Computed values

* Heusler-type trimanganese silicide, Cr_Si, 1 in 8: r2SCAN (remark: doubtful) a 5.961 angstrom, average of the 8 shortest interatomic distances from the doping site 2.630 angstrom, change in average atomic volume 22.47 %
* monoclinic Y3Cu7Zn2 (space group C2/m): r2SCAN a 8.966 angstrom, lattice parameter b 5.176 angstrom, c-axis lattice parameter 8.782 angstrom
* A15 Ta3Pt: r2SCAN a 5.164 angstrom
* trigonal Nb2C (diniobium carbide) (space group P-3m1): PBEsol a 3.110 angstrom, c-axis lattice parameter 4.948 angstrom, calculated density 7.926 g/cm³, mean nearest-neighbour (NN) spacing 2.181 angstrom, mean separation ⟨d⟩ between niobium and its 3 closest neighbors 2.181 angstrom [expt.: a = 3.128, c = 4.974 Å (Mo2C type, pseudohexagonal), density 7.86 g/cm³ (Mo2C type, pycnometer)]
* hexagonal MgYPd (space group P-62m), Mn_Mg, 1 in 9: r2SCAN a 7.431 angstrom, c-axis lattice parameter 4.049 angstrom, average of the 12 shortest interatomic distances from the doping site 3.085 angstrom, change in average atomic volume -0.578 %
* hexagonal YbHg2 (space group P6/mmm), Sc_Yb, 1 in 12: r2SCAN a 4.893 angstrom, c-axis lattice parameter 3.476 angstrom, average of the 14 shortest interatomic distances from the doping site 3.295 angstrom, change in average atomic volume -1.136 %
* CuPt-ordered In0.5Ga0.5Sb: r2SCAN a 4.487 angstrom, c-axis lattice parameter 22.06 angstrom, calculated density 5.543 g/cm³, mean nearest-neighbour (NN) spacing 2.705 angstrom, minimum interatomic distance 2.655 angstrom
* trigonal Sr6RhPt (space group P-31c), Al_Pt, 1 in 4: r2SCAN a 7.410 angstrom, c-axis lattice parameter 14.40 angstrom, average of the 6 shortest interatomic distances from the doping site 3.278 angstrom, change in average atomic volume 2.698 %
* orthorhombic GeSSe (space group Pmm2): HSE06+D3 a 3.514 angstrom, lattice parameter b 3.626 angstrom, c-axis lattice parameter 6.022 angstrom, calculated density 3.975 g/cm³, mean nearest-neighbour (NN) spacing 2.283 angstrom, avg. interlayer spacing 6.022 angstrom [expt.: GeSSe (α): density 4 g/cm³]
* rhombohedral In7Te10 (space group R32), Ti_In (site 1 of 3), 1 in 14: r2SCAN a 15.29 angstrom, c-axis lattice parameter 19.13 angstrom, average of the 4 shortest interatomic distances from the doping site 2.732 angstrom, change in average atomic volume -0.193 %
* HfZrBi (space group I4mm): r2SCAN a 3.778 angstrom, c-axis lattice parameter 9.750 angstrom
* trigonal Ba3LaSn2O9 (space group P-3m1), In_Sn, 1 in 4: r2SCAN a 6.056 angstrom, c-axis lattice parameter 7.521 angstrom, average of the 6 shortest interatomic distances from the doping site 2.125 angstrom, change in average atomic volume 0.244 %
* monoclinic In3AlN2As2 (space group Cm), Sn_In (next to 1 N), 1 in 12: r2SCAN a 14.29 angstrom, lattice parameter b 3.724 angstrom, c-axis lattice parameter 6.676 angstrom, ⟨dNN⟩ at the dopant site 2.107 angstrom, change in average atomic volume 0.422 %
* monoclinic In5Ga2As2Sb5 (space group Cm): r2SCAN a 7.727 angstrom, lattice parameter b 4.461 angstrom, c-axis lattice parameter 25.70 angstrom
* rhombohedral CaYPTe (space group R3m): HSE06 a 4.207 angstrom, c-axis lattice parameter 21.34 angstrom, calculated density 4.380 g/cm³, mean nearest-neighbour (NN) spacing 2.924 angstrom, mean separation ⟨d⟩ between tellurium and its 6 closest neighbors 3.158 angstrom
* tiemannite (mercury selenide), Li_Hg, 12.5% Li: r2SCAN a 6.115 angstrom, average of the 4 shortest interatomic distances from the doping site 2.529 angstrom, change in average atomic volume -3.712 %